Calculated properties

Q: What does r2SCAN+rVV10 give for a Pca2_1 HfO₂ (101) slab in vacuum (8 cation layers) (P along c, adsorption of 1 OH⁻ on the P+ surface and 1 H⁺ on the P− surface per 36 Å²) (remark: not checked against measurements; the bare film is only metastable)?
A: The energy change from the bare film (per pair of charges put on the faces, taking up H2O, negative if favorable) is -3.717 eV.

Q: What does HSE06 give for Zr_Ga in GaAl₃P₄ in P-43m, cubic (atomically ordered alloy, each species in equilibrium with its pure elemental phase) (remark: a hybrid suits this metal reservoir poorly; not checked against measurements)?
A: The formation energy with Fermi level in mid gap is 0.33 eV, the most stable charge with Fermi level in mid gap is 1 e, the formation energy with Fermi level at valence band top (charge +1) is -0.83 eV and the formation energy with Fermi level at valence band top (charge 0) is 0.85 eV.

Q: What does transition-state theory on r2SCAN+rVV10 with PBEsol's prefactor give for a single Ni adatom at an A step (with a square microfacet) of Hf(0001) (remark: this method missed its lab check on barriers; the slab's magnetism may be an artefact)?
A: The rate per path of descending the step by a hop (25 °C) is 5e-11 s⁻¹, the rate per path of descending the step by a hop (100 °C) is 1.9e-06 s⁻¹, the rate per path of descending the step by a hop (250 °C) is 0.33 s⁻¹ and the rate per path of descending the step by a hop (400 °C) is 260 s⁻¹.

Q: What does rev-vdW-DF2 give for splitting of chemisorbed CH₃CH₂CH₃ into adsorbed CH₃CHCH₃ and a hydrogen adatom on Al-terminated NiAl(100) (remark: this method missed its lab check)?
A: The activation barrier from the adsorbed reactant is 0.89 eV and the energy of the transition state relative to the gas-phase reactant is 0.62 eV.

Task: estimate the ωB97M-V//r2SCAN+rVV10 result for the ligand transfer F* + Al(C2H5)3 → C2H5* + AlF(C2H5)2, which hands C2H5 to a top Ga atom (originally bonded to 5 F) on fivefold-coordinated site on GaF₃(01-12) (in-plane supercell area: 2.01 nm2) (remark: r2SCAN+rVV10 missed its lab check on barriers; a lower path may exist).
Answer: activation barrier (from the adsorbed state) 0.51 eV, transition-state energy (relative to the separated reactants) -2.25 eV and reverse barrier (from the adsorbed products) 0.55 eV

Task: estimate the HSE06-D3(BJ)//r2SCAN+rVV10 result for the etch step (*O)SiF3 + HF(g) + NH3(g) → *OH + NH3(g) + SiF4(g) (HF breaking the last Si-O back bond, with NH3 as the proton's relay; once the site has reacted with 2 HF) on a-SiO₂ surface at a coverage of 4.1 F nm⁻² (at the Si atom initially coordinated to three F at 1.56, 1.57 and 1.57 Å and one O at 1.60 Å, breaking the 1.60 Å bond, 1.45 nm² supercell) (remark: r2SCAN+rVV10 missed its lab check on barriers; a barrierless path may exist; a higher saddle may lie on the way; a proton is already shared or passed in the adsorbed state; one patch of a glass that a learned potential made; one site of one small amorphous model; the saddle covers only a later part of the step; the surface is metastable, as it has a lower form).
Answer: activation barrier (from the adsorbed state) 0.74 eV and overall barrier (largest rise from any state to a later one, desorption included) 1.39 eV

Q: What does HISS give for Pd_Ti in rutile TiO₂ (N↑ − N↓ equivalent to 0 μB at q = 0 and 1 μB at q = -1) (remark: depends on the cell's size; such values missed their lab check)?
A: The emission width at 0 K (electron capture at charge 0) is 0.64 eV.

Q: What does RPBE//r2SCAN+rVV10 give for the reaction Al* + 3 F* + 3 Ga(NMe2)3(g) → Al vacancy + Al(NMe2)3(g) + 3 GaF(NMe2)2(g) at a top Al atom (originally bonded to 5 F) on α-AlF₃, (11-20) surface (in-plane supercell area: 1.39 nm2) (remark: r2SCAN+rVV10 missed its lab check on which materials etch)?
A: The overall reaction energy per atom removed is 2.89 eV.

Task: estimate the RPBE result for Ni₃Sn₄ in C2/m, monoclinic (remark: not checked against measurements).
Answer: ballistic conductance per area (across the (001) plane) 0.472 ×10¹⁵ S/m², ballistic conductance per area (across the (100) plane) 0.419 ×10¹⁵ S/m², ballistic conductance per area (across the (010) plane) 0.609 ×10¹⁵ S/m², ballistic conductance per area (across the (110) plane) 0.591 ×10¹⁵ S/m², ballistic conductance per area (across the (101) plane) 0.417 ×10¹⁵ S/m² and ballistic conductance per area (across the (011) plane) 0.587 ×10¹⁵ S/m²

Q: What does rev-vdW-DF2//r2SCAN+rVV10 give for the etch step *AlBr + HBr(g) → *AlBr-Br + H (on 1 Br) (HBr splitting its H-Br bond; once the site has reacted with 1 HBr) on Al₂O₃ (amorphous, clean surface) (initial Al coordination: O at 1.71, O at 1.79, O at 1.82, Br at 2.27 Å, lateral cell area 1.11 nm²) (remark: not checked against measurements; one patch of a glass that a learned potential made; other bonds change too)?
A: The energy of the same dissociation (from the separated reactants to its lowest product found, which may be bonded otherwise than in the equation) is -0.35 eV.

Q: What does optB88-vdW//rev-vdW-DF2 give for the reaction SiH3CH3* → SiH2CH3* + H* on Si-terminated CoSi2(111) precovered with 2.7 Me-amd per nm² (1.49 nm² cell, Me-amd: N,N'-dimethylacetamidinate) (remark: the same calculation in rev-vdW-DF2 missed its lab check on clean surfaces' barriers; the layer has a lower arrangement that the search missed; counts from the reactant's rearranged layer; the top may be too high, as its layer is in a higher form than the reactant's; the clean surface's cell may differ in width; it binds differently on the clean surface)?
A: The energy of the transition state less that on the clean surface, both relative to the gas is 0.37 eV.

Task: estimate the r2SCAN result for GaSb (F-43m) with Ge on 1.56% of the Sb sites (2.7×10²⁰ cm⁻³) (periodic array of neutral dopants, at the undoped r2SCAN+rVV10 lattice, no spin-orbit coupling) (remark: not checked against measurements).
Answer: Fermi level below the valence band edge (undoped host with as many holes in jellium) 0.163 eV